Computed values

MACE-MPA-0 (machine-learned potential) run on YPtSiGe [Cm] finished: incompressibility = 110 GPa
DFT (PBEsol) run on Ni2AuIn [P4/mmm] finished: incompressibility = 172 GPa
HSE06 hybrid DFT run on CrF6 [R-3], +0.75% biaxial strain parallel to (11-20) finished: calculated lowest direct bandgap = 3.459 eV
SCAN+rVV10 run on CuAl3As2S2 [P-4m2] finished: formation energy per atom = -0.76 eV per atom
r2SCAN+SOC run on NiLaO2 [P4/mmm], under 15 GPa finished: density of states within about 0.2 eV of the Fermi energy = 0.127 states/eV per atom, largest local magnetic moment (spin contribution) = 0.883 μ_B, largest orbital moment magnitude on any atom = 0.063 μ_B
EAM (force field) run on Cu6Pt [R-3] finished: incompressibility = 145 GPa
DFT (PBEsol) run on InO [Immm] finished: effective mass of electrons = 0.10 m_e
DFT (PBEsol) run on Pb4CaSe5 [I4/m], same cell size and shape as CaPb4S5 finished: strong optical absorption onset E_onset at 10 μm⁻¹ = 1.208 eV, reflectance R at λ = 589 nm = 51.89 %, index of refraction at 589 nm = 5.415, k (589 nm) = 1.967, index of refraction at 193 nm = 0.929, k (193 nm) = 2.213
MS0 run on Lu6Te2S [C2/m] (remark: doubtful: it includes the strain energy of another functional's geometry) finished: formation energy per atom = -0.84 eV per atom
HSE06+D3(BJ) run on C10H4Br4N2 [Cc], under 2 GPa finished: lowest q = 0 optical phonon frequency ν_opt (minus sign if imaginary) = 40.74 cm⁻¹
N12 run on AuCuPd6 [P2/m], same cell size and shape as Ni6CuAu finished: calculated E_g = 0.00 eV
DFT (PBEsol) run on UAgP2 [I4/mmm] finished: net spin moment = 0.38 μB per atom
HSE06+D3(BJ) run on H3CdSI3 [P1] finished: calculated E_g = 3.11 eV
DFT (PBEsol) run on Pb2CaTe3 [Immm], ε_[010] = -1%, uniaxial finished: mean atomic volume = 32.5 A^3/atom
r2SCAN meta-GGA run on YMg5 [P4/mmm] finished: mean atomic volume = 24.0 A^3/atom
DFT-LDA run on C10H6Tl2F4N4 [C2/m], under 1 GPa (remark: doubtful) finished: hole conductivity effective mass (directional harmonic mean) = 2.255 m_e
TM run on Ta2Zr2Se7Te [Pm] finished: calculated E_g = 0.00 eV
SevenNet-l3i5 (machine-learned potential) run on Co2WTi3Ge3 [Amm2] finished: lowest q = 0 optical phonon frequency ν_opt (minus sign if imaginary) = 77.69 cm⁻¹
r2SCAN meta-GGA run on In6AuCuPd8 [I4/mmm], [100] axis strained by -1.5%, remaining dimensions unchanged finished: average nearest-neighbor distance = 2.758 Å, d_min(Au–first shell) = 2.729 Å, longest Au bond length in the first coordination shell = 3.250 Å
HSE06 hybrid DFT run on Bi3AlNi12 [P4/mmm] finished: formation energy per atom = 0.01 eV per atom
LAK run on CaTiSeO6 [P312] finished: calculated E_g = 2.64 eV
rev-vdW-DF2 run on Cu2VSeO3 [Cm] finished: net spin moment = 0.12 μB per atom
r2SCAN meta-GGA run on ordered P2Te0.25Se2.75 [P1] finished: calculated E_g = 1.77 eV
rVV10 run on C3H5N3O8 [Cmc2_1], -0.5% biaxial strain parallel to (001) (remark: doubtful) finished: hole conductivity effective mass (directional harmonic mean) = 7.943 m_e